Calculated properties

1. amorphous InGaZnO4, O atom (neighbours Ga at 1.85 Å (which has 4 O), Zn at 1.97 Å (5 O), In at 2.12 Å (5 O)), defect-free, quenched sample 3, 1 eV broadening, energy scale calibrated to ZnO's measured peak: r2SCAN with half a core hole (remark: such values missed their lab check; a learned potential made the glass) O K-edge absorption onset at a cross section of 0.25 Mb 531.84 eV, intensity-weighted mean energy of the O K-edge absorption (528–548 eV) 538.72 eV, O K-edge XANES peak energy (peak 1 of 3) 534.8 eV, position of the 2nd of 3 oxygen K-edge absorption peaks 539.9 eV, O K-edge absorption peak energy (3rd of 3 peaks) 545.1 eV